First-principles data

With r2SCAN+U, we obtain for La₄Co₃O₉ [Pnma] a mean Bader atomic volume of lanthanum of 18.4 Å3, a mean Bader atomic volume of cobalt of 9.6 Å3 and a mean Bader atomic volume of oxygen of 13.2 Å3.

Calculations on Ca3Zn3Al8 [Immm] with DFT (r2SCAN) yield a mean Bader atomic volume of calcium of 14.1 Å3, a mean Bader atomic volume of zinc of 21.5 Å3 and a mean Bader atomic volume of aluminum of 20.9 Å3.

Calculations on Cu₁₀Al₇ [C2/m] with DFT (r2SCAN) yield a mean Bader atomic volume of copper of 16.5 Å3 and a mean Bader atomic volume of aluminum of 8.7 Å3.

With r2SCAN+rVV10, we obtain for Ba₃SrSb₃ [P2₁3] a mean Bader atomic volume of barium of 30.0 Å3, a mean Bader atomic volume of strontium of 22.6 Å3 and a mean Bader atomic volume of antimony of 54.2 Å3.

Calculations on AgBr₄Cl [P-1] with r2SCAN+rVV10 yield a mean Bader atomic volume of silver of 20.3 Å3, a mean Bader atomic volume of bromine of 31.7 Å3 and a mean Bader atomic volume of chlorine of 27.0 Å3.

With DFT (r2SCAN), we obtain for Hf₄PdAg [P4/mmm] a mean Bader atomic volume of hafnium of 17.9 Å3, a mean Bader atomic volume of palladium of 22.2 Å3 and a mean Bader atomic volume of silver of 23.1 Å3.

With DFT (r2SCAN), we obtain for WCrRh₆ [P-6m2] a mean Bader atomic volume of tungsten of 13.0 Å3, a mean Bader atomic volume of chromium of 9.7 Å3 and a mean Bader atomic volume of rhodium of 14.6 Å3.

With DFT (r2SCAN), we obtain for AuInSnS₃ [Cmcm] a mean Bader atomic volume of gold of 25.0 Å3, a mean Bader atomic volume of indium of 15.3 Å3, a mean Bader atomic volume of tin of 21.7 Å3 and a mean Bader atomic volume of sulfur of 25.7 Å3.